compound & functional & remark & interlayer diffusion barrier by the exchange (push-out) mechanism, from the upper step edge [eV] & Schwoebel barrier for exchange at the step edge (descent saddle less terrace saddle) [eV] \\
\hline
isolated Sb adatom at the A step of stepped Ru(0001) (square microfacet) & r2SCAN+rVV10 & this method missed its lab check on barriers; the program warned about an electronic state; the slab's magnetism may be an artefact & 0.841 & 0.764 \\